Simulation summary

MACE-MPA-0 (machine-learned potential) gives CaRu2SnO6 (R32) a minimum optical phonon frequency ω_min at the Γ point (imaginary modes negative) of -175.9 cm-1. r2SCAN meta-GGA gives CdSn5O6 (P4mm) (remark: doubtful: the gap is so narrow that the bands may be inverted) an orientationally averaged effective hole mass (harmonic average) of 1.242 m_0. r2SCAN meta-GGA predicts that monoclinic AlB3N2Sb2 (Cm, #8) has a crystallographic density D_x of 5.250 g/cm³, an average distance from each atom to its closest neighbor of 1.782 Å, an a-axis lattice constant of 12.77 Å, a unit-cell parameter b of 2.798 Å, a unit-cell parameter c of 6.587 Å and an interaxial angle β in the conventional cell of 117.2 degrees. DFT-LDA predicts that tetragonal Fe4Co3Pd (P4/mmm, #123) (P4/mmm chemical order, 33% hetero-pairs) has a volume of 11.2 Å³ per atom. r2SCAN meta-GGA predicts that Al3B2N3Sb2 (R3m) (at 4 GPa) (remark: doubtful) has a DOS within ~0.2 eV of E_F of 0.178 states/eV per atom. PBE+D3(BJ) predicts that rhombohedral InBPAs (R3m, #160) has a G_H of 45.75 GPa, a Young's modulus (Voigt–Reuss–Hill average) of 115.2 GPa, a c11 of 129.5 GPa, a c12 of 44.05 GPa and a c13 of 43.47 GPa. GGA-PBEsol gives monoclinic FeCo2 (C2/m, #12) (ε_biax = +3% in the (001) plane) a DOS within ~0.2 eV of E_F of 1.095 states/eV per atom, a spin polarization near E_F of -66.14 %, a maximum site-projected spin moment of 2.495 Bohr magnetons, a strain-induced change in total energy of 14.36 meV per atom and a ⟨σ_∥⟩ (tension positive) of 6.156 GPa. MS2 gives cubic AuScGa2 (Fm-3m, #225) (remark: doubtful: it includes the strain energy of another functional's geometry) a formation energy per atom of -0.45 eV/atom. GGA-PBEsol predicts that trigonal ordered Mg0.25Cd0.5Zn0.25S (P3m1, #156) (P3m1 chemical order, 20% hetero-pairs) has a crystallographic density D_x of 4.046 g/cm³, an average distance from each atom to its closest neighbor of 2.425 Å, an a-axis lattice constant of 4.000 Å and a unit-cell parameter c of 26.22 Å. PW91 predicts that Fe (I4/mmm) has a total magnetic moment per atom of 0.00 Bohr magnetons per atom. Experiment gives Fe (bct, I4/mmm) a saturation moment per atom of 2.2 μB (40 K, 0.8 nm film on MgO(001), Au capped, polarised neutron reflection). GGA-PBE gives orthorhombic CaPbZr2O6 (Pmm2, #25) an electron effective mass m* of 0.65 m_0. r2SCAN meta-GGA predicts that Be2Si (Fm-3m) has a crystallographic density D_x of 2.077 g/cm³, an average distance from each atom to its closest neighbor of 2.288 Å, an a-axis lattice constant of 5.283 Å and a ⟨d_NN⟩ (Si site, 8-fold coordination) of 2.288 Å. DFT-LDA gives monoclinic RuRhAl2 (P2/m, #10) (ordered P4/mmm structure) (remark: doubtful) a DOS within ~0.4 eV of E_F of 0.402 states/eV per atom. MACE-MPA-0 (machine-learned potential) predicts that cubic GeHfO4 (F-43m, #216) has a longitudinal sound speed in the polycrystalline material of 5.823 km s⁻¹, a shear sound speed (polycrystalline) of 2.235 km s⁻¹ and a θ_D^el of 256.2 K. GGA-PBEsol gives orthorhombic Sn2GePb (Pmm2, #25) a formation energy per atom of 0.14 eV/atom. GGA-PBEsol gives monoclinic Co3NiCu4 (C2, #5) (ε_biax = -1% in the (100) plane) a calculated band-gap energy of 0.00 eV.